1. Zr2FeIr (P4/mmm): MN15-L D(E) averaged from about 0.2 eV below to about 0.2 eV above EF 0.678 states/eV per atom, average Fermi velocity 4.508 10⁵ m/s, spin polarization near the Fermi level -22.65 %, largest local spin magnetic moment μ_spin 2.711 Bohr magnetons
2. SnBiTe3 (P21/m): DFT-HSE06 (remark: doubtful) D(E) averaged from about 0.2 eV below to about 0.2 eV above EF 0.424 states/eV per atom
3. Fe₃Co₄Si (#139): DFT (LDA) D(E) averaged from about 0.2 eV below to about 0.2 eV above EF 0.882 states/eV per atom, spin polarization near the Fermi level -53.03 %, largest local spin magnetic moment μ_spin 2.671 Bohr magnetons
4. As₂Ga₂S₃Te₃ (#160), +1% biaxial strain in (0001), no Poisson relaxation: TM (remark: doubtful: the average over energy may be far from the value at the Fermi level itself, and can even change the other way) D(E) averaged from about 0.2 eV below to about 0.2 eV above EF 0.121 states/eV per atom
5. TaPt₂ (#227), fixed TaCo₂ cell: DFT (LDA) D(E) averaged from about 0.2 eV below to about 0.2 eV above EF 0.698 states/eV per atom
6. Sc₆C (#162): DFT-PBEsol D(E) averaged from about 0.2 eV below to about 0.2 eV above EF 1.706 states/eV per atom, arithmetic mean of the Voigt and Reuss shear moduli 27.25 GPa, Young's modulus (Voigt–Reuss–Hill average) 71.07 GPa, C11 113.3 GPa, C12 44.59 GPa, C13 27.57 GPa
7. CaTeSe₂ (#99), fixed BaTeSe₂ cell: DFT-PBEsol (remark: doubtful: the k-mesh, or the interpolation on it, may be too coarse) D(E) averaged from about 0.2 eV below to about 0.2 eV above EF 0.013 states/eV per atom
8. PaRu₂In (#225), (001)-plane biaxial strain: -1.6%: DFT-PBEsol (remark: doubtful: the average over energy may be far from the value at the Fermi level itself, and can even change the other way) D(E) averaged from about 0.2 eV below to about 0.2 eV above EF 0.541 states/eV per atom, average Fermi velocity 2.883 10⁵ m/s